Computed values

gas-phase ligand exchange MoH2(EtCp)2 + SiH3N(CH3)2 → MoH(N(CH3)2)(EtCp)2 + SiH4 / ωB97X-D3(BJ) / Mo-H distance (reacting bond in the first reactant): 1.67 Å / Mo-H Mayer bond order (reacting bond in the first reactant): 0.84 / Hirshfeld charge on the Mo in the first reactant: 0.35 e / Si-N distance (reacting bond in the second reactant): 1.72 Å / Si-N Mayer bond order (reacting bond in the second reactant): 1.11 / Hirshfeld charge on the Si in the second reactant: 0.34 e
amorphous ternary oxide containing gallium and zinc in a mole ratio of 1 to 5, Zn atom (bonded to 4 O at 1.99 to 2.05 Å), undefected host, quenched structure no. 7 / r2SCAN meta-GGA (remark: such values missed their lab check; a learned potential made the glass) / quadrupole coupling C_Q of ⁶⁷Zn: 29.7 MHz / field-gradient asymmetry η: 0.49